Simulation summary

| Formula | Space group | Theory | Result |
|---|---|---|---|
| BeB2O4 | Cc | r²SCAN | bulk modulus B 245 GPa |
| Zr2HfGe | P4_2/n, No. 86 | r²SCAN | crystallographic density Dx 8.65 g/cm³; energy relative to the most stable decomposition products 46 meV per atom; E_coh per atom 5.96 eV/atom; DOS(EF) 0.91 per eV per atom |